First-principles data

| compound | space group | functional | mean atomic volume [Å3/atom] |
|---|---|---|---|
| HgPbS2 | P3m1 | DFT (r2SCAN) | 31 |